{"compound": "YInBi2", "system": "(110) film, about 9 Å thick, with Sc for the outermost Y", "method": "GGA-PBEsol", "average nearest-neighbor distance [Å]": 3.118, "thickness excluding van der Waals radii [Å]": 5.933, "minimum distance d_min from a substitution site to any atom in the rest of the slab [Å]": 3.048}
{"compound": "hexagonal MgPbSSe(11-20)", "space_group": "#187", "system": "t_film = 10.0 Å", "method": "HSE", "average nearest-neighbor distance [Å]": 2.654, "vertical distance between the film's topmost and bottommost nuclei [Å]": 8.457, "shortest interatomic distance d_min [Å]": 2.489}
{"compound": "tetragonal CaY2As2(1 0 0)", "space_group": "#127", "system": "t_film = 11.6 Å", "method": "r²SCAN", "average nearest-neighbor distance [Å]": 2.854, "vertical distance between the film's topmost and bottommost nuclei [Å]": 10.07, "shortest interatomic distance d_min [Å]": 2.798}
{"compound": "rhombohedral BaPd2Au(10-10)", "space_group": "#166", "system": "t_film = 6.7 Å", "method": "r²SCAN", "average nearest-neighbor distance [Å]": 2.744, "vertical distance between the film's topmost and bottommost nuclei [Å]": 5.207, "shortest interatomic distance d_min [Å]": 2.634}
{"compound": "cubic NbNi2Sn(1 1 0)", "space_group": "#225", "system": "t_film = 8.7 Å", "method": "r²SCAN", "average nearest-neighbor distance [Å]": 2.536, "vertical distance between the film's topmost and bottommost nuclei [Å]": 7.167, "shortest interatomic distance d_min [Å]": 2.473}
{"compound": "monoclinic NaHgSe(0 1 0)", "space_group": "#12", "system": "t_film = 13.4 Å", "method": "HSE", "average nearest-neighbor distance [Å]": 2.610, "vertical distance between the film's topmost and bottommost nuclei [Å]": 10.76, "shortest interatomic distance d_min [Å]": 2.466}
{"compound": "hexagonal HfPdNiAl(10-10)", "space_group": "#186", "system": "t_film = 10.8 Å", "method": "r²SCAN", "average nearest-neighbor distance [Å]": 2.502, "vertical distance between the film's topmost and bottommost nuclei [Å]": 9.552, "shortest interatomic distance d_min [Å]": 2.367}
{"compound": "tetragonal TiHg(1 0 1)", "space_group": "#123", "system": "t_film = 14.4 Å", "method": "r²SCAN", "average nearest-neighbor distance [Å]": 2.880, "vertical distance between the film's topmost and bottommost nuclei [Å]": 12.37, "shortest interatomic distance d_min [Å]": 2.782}